Computed values

According to PBEsol, Ag6AlGa [P4/mmm] has a density of states within about 0.4 eV of the Fermi energy of 0.290 states/eV per atom.

According to SG4, Rh3SnSr2 [R-3m] has a density of states within about 0.4 eV of the Fermi energy of 0.682 states/eV per atom.

At the optPBE-vdW level, Bi at the Sn position (next to 2 Ge and 2 Sn) in GeSi2Sn [Pmm2] (sublattice concentration 1/8) shows a density of states within about 0.4 eV of the Fermi energy of 0.193 states/eV per atom.

At the PBEsol level, a neutral Te-on-As antisite (site 1 of 2) in Y6As3TeS2 [C2/m] (36-atom cell) (remark: doubtful: it relaxed to a cell whose proportions differ from the given one's by over 8%) shows a density of states within about 0.4 eV of the Fermi energy of 0.344 states/eV per atom.

According to mBEEF, N substituting for C (site 2 of 7) in TaSi6C7 [R3m] (4.76% N) (remark: doubtful: the average over energy may be far from the value at the Fermi level itself, and can even change the other way) has a density of states within about 0.4 eV of the Fermi energy of 0.136 states/eV per atom.

According to r2SCAN, Se4V5 [I4/m] has a density of states within about 0.4 eV of the Fermi energy of 0.706 states/eV per atom.

At the HSE03 level, Mg at the Ca position (15-fold site) in Ca2Ni12P7 [P-6] (sublattice concentration 1/4) shows a density of states within about 0.4 eV of the Fermi energy of 0.413 states/eV per atom.

At the rev-vdW-DF2 level, a neutral Ni self-interstitial in AsNiZn [P4/nmm] (supercell size: 24 atoms) shows a density of states within about 0.4 eV of the Fermi energy of 0.457 states/eV per atom.

According to r2SCAN, Al substituting for Hf in rock-salt HfC [Fm-3m] (1 in 16) has a density of states within about 0.4 eV of the Fermi energy of 0.173 states/eV per atom.

At the TASK level, a neutral interstitial O atom in Ga2HfPd4Sc [P-6m2] (supercell size: 32 atoms) shows a density of states within about 0.4 eV of the Fermi energy of 0.444 states/eV per atom.

According to HSE06, Sc5N4 [R-3m] has a density of states within about 0.4 eV of the Fermi energy of 0.308 states/eV per atom.

At the optB86b-vdW level, niobium digermanide (NbGe2) [P3212] shows a density of states within about 0.4 eV of the Fermi energy of 0.356 states/eV per atom.

At the LDA level, Ge substituting for C (site 6 of 6) in Ta2NbSi3C6 [P3m1] (1 in 24) shows a density of states within about 0.4 eV of the Fermi energy of 0.239 states/eV per atom.

At the HISS level, a neutral Ge-on-Fe antisite defect in FeGe2Y [R-3m] (supercell size: 32 atoms) (remark: not the ground state) shows a density of states within about 0.4 eV of the Fermi energy of 0.280 states/eV per atom, a spin polarization near the Fermi level of -12.98 %, a net μ_spin per cell of 13.51 μB and a maximum local spin moment of 2.866 μB.

At the rMGGAC level, CrIr3 [Pm-3m] shows a density of states within about 0.4 eV of the Fermi energy of 0.689 states/eV per atom, a spin polarization near the Fermi level of 35.57 % and a maximum local spin moment of 2.583 μB.

At the r2SCAN level, In at the Sn position (site 1 of 3) in Fe6Sn6Ti [P6/mmm] (sublattice concentration 1/18) (remark: not the ground state) shows a density of states within about 0.4 eV of the Fermi energy of 0.456 states/eV per atom, a spin polarization near the Fermi level of -23.06 %, a net μ_spin per cell of 46.58 μB and a maximum local spin moment of 2.672 μB.